{"formula": "Ni4Pt", "sg": "I4/m, No. 87", "case": "+2.4% biaxial strain parallel to (001)", "xc": "DFT-LDA", "DOS near E_F (about ±0.2 eV) [states/eV per atom]": 1.616, "spin polarization near the Fermi level [%]": -71.75, "largest local magnetic moment (spin contribution) [μ_B]": 0.623}
{"formula": "MgRh4TiZn2", "sg": "P4/mmm, No. 123", "xc": "hybrid DFT (HSE06)", "DOS near E_F (about ±0.2 eV) [states/eV per atom]": 0.291}
{"formula": "Ca5Cd4Sn", "sg": "P4/mmm", "xc": "hybrid DFT (HSE06)", "DOS near E_F (about ±0.2 eV) [states/eV per atom]": 0.511}
{"formula": "B3Ta", "sg": "R-3m, No. 166", "xc": "SCAN", "DOS near E_F (about ±0.2 eV) [states/eV per atom]": 0.079}
{"formula": "AuCa2Co3", "sg": "R-3m, No. 166", "xc": "r2SCAN+rVV10", "DOS near E_F (about ±0.2 eV) [states/eV per atom]": 0.605, "spin polarization near the Fermi level [%]": -59.54, "polycrystalline shear modulus in the Voigt-Reuss-Hill approximation [GPa]": 42.51, "Young's modulus (Voigt–Reuss–Hill average) [GPa]": 109.3, "second-order elastic constant C11 [GPa]": 158.0, "second-order elastic constant C12 [GPa]": 66.15}
{"formula": "PbSnTi4", "sg": "P-6m2, No. 187", "xc": "DFT (PBEsol)", "DOS near E_F (about ±0.2 eV) [states/eV per atom]": 0.700}
{"formula": "CuHf2PdTi2", "sg": "Cmmm, No. 65", "case": "-3.6% biaxial strain parallel to (001)", "xc": "DFT (PBEsol)", "DOS near E_F (about ±0.2 eV) [states/eV per atom]": 0.649, "strain energy E_s [meV/atom]": 27.11, "mean in-plane normal stress in the tension-positive convention [GPa]": -7.301}
{"formula": "Sc5SiTe4", "sg": "I4/m", "case": "+3% biaxial strain in the (001) plane", "xc": "hybrid DFT (HSE06)", "DOS near E_F (about ±0.2 eV) [states/eV per atom]": 0.517, "strain energy E_s [meV/atom]": 16.91, "mean in-plane normal stress in the tension-positive convention [GPa]": 3.371}